{"formula": "amorphous InGaZnO4 (cooled at 270 K/ps)", "case": "96 O atoms, defect-free, quenched sample 6", "xc": "r²SCAN", "remark": "not checked against measurements; a learned potential made the glass", "mean initial-state O 1s binding-energy shift (of the 7 bonded to 1 In, 1 Ga and 2 Zn, relative to the mean of all) [eV]": 0.29, "mean initial-state O 1s binding-energy shift (of the 3 bonded to 1 In and 3 Zn, relative to the mean of all) [eV]": 0.14}